PBEsol predicts that Ni4Ti2ZrHfSi4 [Cm] (+2.4% uniaxial strain along [100]) has a density of states within about 0.4 eV of the Fermi level of 0.704 states/eV per atom, an energy relative to the unstrained cell of 1.642 meV/atom and a uniaxial stress, positive in tension of 1.950 GPa.
BEEF-vdW gives In3AgAu2Y2Ca [Amm2] a density of states within about 0.4 eV of the Fermi level of 0.486 states/eV per atom.